Simulation summary

compound; space group; system; theory; calculated minimum direct band gap [eV]
ScAlN2; R-3m, rhombohedral; -; PBE0; 4.627
Ag2SiSe3; P21/c, monoclinic; -3.6% uniaxial deformation along [010]; DFT (r2SCAN); 1.323